compound, space group, system, functional, remark, result
β-Ga2O3, C2/m, Ge on Ga's site next to interstitial H, PBE0, -, E_bind (energy released on pairing) for (Ge_{Ga}-Hᵢ)[+2] formed from Ge_{Ga}[+1] + Hᵢ[+1] -0.36 eV
reidite (ZrSiO₄), I4₁/a, "(101)-oriented surface, top layer O, then Si, O, O and ZrO, from the bulk band edges", hybrid DFT (HSE06), -, E_vac − E_CBM 3.21 eV
Y₃ScO₆, R3̄, "neutral oxygen vacancy defect, Wyckoff position 18f (0.03, 0.21, 0.4), in the O-rich limit", DFT (r2SCAN), -, formation energy without structural relaxation 7.08 eV; change in net magnetic moment 0.0 μB
FePt₄ (101), I4/m, "top layer half a layer of Fe, then Pt", DFT (r2SCAN), -, vertical relaxation of surface iron (negative towards the centre of the slab) -0.34 Å
cubic diamond (C), -, substitutional arsenic atom complexed with a hydrogen interstitial defect, DFT (r2SCAN), -, E_bind (energy released on pairing) for (As_{C}-Hᵢ)[+1] formed from As_{C}[+1] + Hᵢ[0] -0.31 eV; E_bind (energy released on pairing) for (As_{C}-Hᵢ)[0] formed from As_{C}[+1] + Hᵢ[-1] 0.96 eV
SrTiO₃, P4mm, strontium-site samarium, r2SCAN with HSE06 band edges, "By its imaginary polar vibration the perfect crystal would distort at 0 K, and these numbers are for the undistorted form; 4f levels left out", (+1/0) defect level above the top of the valence band 3.36 eV; donor ionization energy (+1/0) 0.00 eV
SrCaNi3, P3m1, -, r2SCAN+rVV10, -, net magnetization 0.12 μ_B/atom
Ba(PF6)F, P-1, "(001) surface, ending in half a plane of F over F and F", DFT (r2SCAN), -, calculated electronic band gap of the surface 7.39 eV
Co3C, Pnma, -, DFT (r2SCAN), -, mean atomic volume 9.0 Å³ per atom
DyMn12, I-4m2, "(110) surface, ending in 2 Mn over 2 Mn and 2 Mn and, on the other side, ending in DyMn2 over 2 Mn", DFT (r2SCAN), -, average surface energy of the two slab faces 1.71 J m⁻²; directionally averaged mean tensile surface stress f 0.8 N/m
Ba₃Al(BO₃)₃, R3̄, barium-site neodymium, hybrid DFT (HSE06), 4f levels left out, (+1/0) defect level above the top of the valence band 5.11 eV; donor ionization energy (+1/0) 1.23 eV; acceptor ionization energy (0/-1) 5.51 eV; (0/-1) defect level below the bottom of the conduction band 0.83 eV
CaFe₃Ti₄O₁₂, Im3̄, "Fe–Ti exchange defect, charge: 0", r2SCAN+U, -, formation energy of a close antisite pair 0.96 eV
Mg₃WO₆, R3̄, native tungsten interstitial, hybrid DFT (HSE06), further charges may be stable, (+1/0) defect level above the top of the valence band 4.78 eV; donor ionization energy (+1/0) 0.02 eV
Zr₃O₃N₂, Cm, "nitrogen-site sulfur, Wyck. 2a, frac. coords. 0.09 0 0.18", hybrid DFT (HSE06), further charges may be stable, (+1/0) defect level above the top of the valence band 3.84 eV; donor ionization energy (+1/0) 0.04 eV
Cd₂(SO₄)(OH)₂, C2/c, small electron polaron, DFT (r2SCAN), no self-trapped carrier was found, energy gain upon self-trapping 0.00 eV
anorpiment (As₂S₃), P1̄, "arsenic-site germanium, Wyckoff position 2i (0.06, 0.14, 0.33)", DD-RSH-CAM, -, (+1/0) defect level above the top of the valence band 0.44 eV; donor ionization energy (+1/0) 2.60 eV; acceptor ionization energy (0/-1) 1.25 eV; (0/-1) defect level below the bottom of the conduction band 1.79 eV
CuHgSeBr, Pmma, "bromine vacancy defect, 2e site (0.25, 0, 0.05), in equilibrium with the decomposition products of the host", r2SCAN+rVV10 with HSE06 band edges, further charges may be stable, ΔH_f (E_F = E_VBM + E_g/2) 1.24 eV
YPdZn (100), Pnma, "top layer Y, then Zn", DFT (r2SCAN), -, direction-averaged surface stress (tensile positive) 0.9 N/m
Zn₂Si₂AsP₃, C2, "phosphorus vacancy defect, Wyckoff position 2b at (0, 0.74, 0.5), most favourable chemical potential limit for the defect", r2SCAN with HSE06 band edges, -, "defect formation energy ΔH_D,q (q = +3, E_F = E_V) 1.88 eV; defect formation energy ΔH_D,q (q = +2, E_F = E_V) 1.74 eV; defect formation energy ΔH_D,q (q = +1, E_F = E_V) 1.56 eV; defect formation energy ΔH_D,q (q = 0, E_F = E_V) 2.47 eV; defect formation energy ΔH_D,q (q = -1, E_F = E_V) 3.52 eV; defect formation energy ΔH_D,q (q = -2, E_F = E_V) 5.68 eV"
Rb₂Pt(CN)₄, Imma, "nitrogen-site sulfur, on the 8g position, fractional coordinates 0.25, 0.53, 0.25", r2SCAN with HSE06 band edges, -, "ZPL (h⁺ capture at q = 0) 2.01 eV; lattice reorganization energy λ (h⁺ capture, initial q = 0) 0.47 eV; ⟨ħω⟩ (h⁺ capture, initial q = 0) 64 meV; classical hole capture barrier (q = 0) 1.27 eV; emission maximum assuming radiative hole capture by a center of charge 0 1.54 eV; full width at half maximum of the emission band at 300 K for hole capture at charge 0 0.44 eV"
Y₁.₂₅Lu₀.₇₅O₃, Ia3̄, random solid solution, DFT (r2SCAN), -, average Y–O nearest-neighbor distance 2.28 Å; average Lu–O nearest-neighbor distance 2.24 Å
Cu2Zn0.875Mg0.125SiS4, Pmn21, random alloy, DFT (r2SCAN), -, alloy mixing energy E_mix 0.6 meV atom⁻¹; solid-solution interaction parameter W 0.043 eV per shared site; mass density 3.96 g/cm3; V/V_Vegard − 1 0.0 %
C-type Y₂O₃, -, "yttrium-site erbium, 24d site (0.28, 0, 0.25), growth conditions most favorable to the defect", r2SCAN with HSE06 band edges, further charges may be stable, ΔH_f (E_F = E_VBM + E_g/2) 0.09 eV
α-quartz GeO₂, -, germanium–oxygen divacancy, DFT (r2SCAN), the host may rearrange around v_Ge–v_O(-4); v_Ge–v_O(-4) may not be converged; v_Ge–v_O can rearrange into a lower defect; v_Ge(-4) may not be converged; v_Ge can rearrange into a lower defect, E_bind (energy released on pairing) for (Vac_{Ge}-Vac_{O})[-4] formed from Vac_{Ge}[-4] + Vac_{O}[0] 1.47 eV